crystal	symmetry	case	functional	remark	result	observed
YInGa2O6	P-3m1	-	DFT-PBEsol	-	wavenumber of the lowest-lying optical phonon at the Brillouin zone centre (negative if imaginary) 90.72 cm-1	-
Sc3TiO6	P-62m	-	SevenNet-l3i5 (machine-learned potential)	-	wavenumber of the lowest-lying optical phonon at the Brillouin zone centre (negative if imaginary) 150.8 cm-1	-
4H-SiC	-	+2.4% (0001) biaxial strain, out-of-plane dimension fixed	DFT-PBE	-	wavenumber of the lowest-lying optical phonon at the Brillouin zone centre (negative if imaginary) 190.4 cm-1; mean clamped-ion dielectric constant 7.264	unstrained SiC (4H, P63mc): electronic permittivity 6.78 (along c)
PbCl2	P6_3mc	-	DFT (LDA)	doubtful: it relaxed to a cell whose proportions differ from the given one's by over 8%	wavenumber of the lowest-lying optical phonon at the Brillouin zone centre (negative if imaginary) 30.51 cm-1	-